* Li₂AgVS₄ (space group P4̄2m, #111): r2SCAN+rVV10 mh (∥ ab) 1.8 m_0, m*h,∥c 1.1 m_0
* AgMg₂WO₆ (space group P1, #1): r2SCAN hole effective mass at 23° from the normal to the bc plane 1.4 m_0, hole mass 7° off the c-axis 2.4 m_0, hole eff. mass (15° from [111̄]) 3.0 m_0
* C₁₃H₁₃OP (space group Pc, #7): r2SCAN+rVV10 m*h,∥c 4.8 m_0, effective hole mass parallel to b 7.4 m_0, mh* normal to the bc plane 47 m_0
* BiCd(BF₄)F₆ (space group P2₁/c, #14): r2SCAN effective hole mass parallel to b 19 m_0, m*h,∥c 21 m_0
* MnC6N2H4Br2 (space group P21): r2SCAN+rVV10 effective mass of holes in the a direction 0.71 m_0
* Lu₂W₃O₁₂ (space group C2/c, #15): r2SCAN m*h,∥c 3.5 m_0, effective hole mass parallel to b 4.9 m_0, mh* normal to the bc plane 10 m_0
* RbKMnCl₆ (space group P312, #149): r2SCAN+U+rVV10 mh (∥ ab) 46 m_0, m*h,∥c 14 m_0
* AgCrO₄ (space group P2₁/c, #14): r2SCAN effective hole mass parallel to b 8.6 m_0, effective mass of holes in the [101̄] direction 11 m_0, hole effective mass at 23° from the normal to the bc plane 21 m_0
* LiCoPO4 (space group Pnma): r2SCAN+U effective hole mass parallel to b 2.1 m_0, m*h,∥c 4.1 m_0, effective mass of holes in the a direction 14 m_0
* Na₂SrAg₂Sb₂ (space group R3̄m, #166): r2SCAN+rVV10 mh (∥ ab) 0.14 m_0, m*h,∥c 8.1 m_0
* Pb5SnS6 (space group C2/m): r2SCAN+rVV10 hole mass 14° off the c-axis 0.13 m_0, hole mass mh (⊥ to that direction) 0.14 m_0
* C₁₈H₁₄N₄O₂ (space group P1̄, #2): r2SCAN+rVV10 effective mass of holes in the a direction 3.2 m_0, hole eff. mass (27° from [011̄]) 43 m_0
* MgCdSi₂As₄ (space group I4̄, #82): r2SCAN mh (∥ ab) 0.55 m_0, m*h,∥c 0.31 m_0
* Ba₂TeI₂ (space group P3̄m1, #164): r2SCAN+rVV10 mh (∥ ab) 1.5 m_0, m*h,∥c 1.5 m_0
* Tl₂SmHoS₄ (space group P2/m, #10): r2SCAN+rVV10 effective mass of holes along c* 0.20 m_0, effective hole mass parallel to b 0.57 m_0, effective mass of holes in the a direction 0.57 m_0
* Ba2TiSe4 (space group Pnma): r2SCAN+rVV10 effective hole mass parallel to b 0.42 m_0, effective mass of holes in the a direction 1.9 m_0, m*h,∥c 2.2 m_0
* GdH₂Cl (space group R3̄m, #166): r2SCAN+rVV10 mh (∥ ab) 0.24 m_0
* LuBiTe₃ (space group R3m, #160): r2SCAN+rVV10 mh (∥ ab) 0.63 m_0, m*h,∥c 0.47 m_0
* TlCaSbI6 (space group P312): r2SCAN+rVV10 mh (∥ ab) 1.0 m_0, m*h,∥c 1.9 m_0
* Cs₂RbSr₂Cl₇ (space group I4/mmm, #139): r2SCAN+rVV10 mh (∥ ab) 6.0 m_0, m*h,∥c 8.6 m_0
* KNpCl₆ (space group P3̄1c, #163): r2SCAN+rVV10 mh (∥ ab) 23 m_0
* C7H12O10SZn (space group Cc): r2SCAN+rVV10 m*h,∥c 14 m_0
* LiGaV₄O₈ (space group I4̄, #82): r2SCAN+U mh (∥ ab) 4.2 m_0, m*h,∥c 9.9 m_0
* Cs₄HCl₂F (space group P2/m, #10): r2SCAN+rVV10 effective hole mass parallel to b 5.7 m_0, hole mass 17° off the c-axis 7.8 m_0, hole effective mass at 17° from the normal to the bc plane 9.9 m_0